Computed values

amorphous HfAl2O5, reaction Hf-O + HBr → Hf-Br + H-O of one molecule with one Hf-O bond, at one 2.04 Å bond picked for a low transition state and for a low product, with the attacked Hf bonded to 7 O, and the leaving O to 3 Hf at angles of 99° and 111° to the bond, in the product | r2SCAN+rVV10 (remark: a learned potential made the glass; other bonds change too; the molecule falls apart with no barrier) | Bader charge on Hf at the site of attack 2.58 e | q_Bader(leaving O) -1.43 e | Bader charge on the Br atom of the molecule -0.65 e | Bader charge q(H) of the transferred atom 0.62 e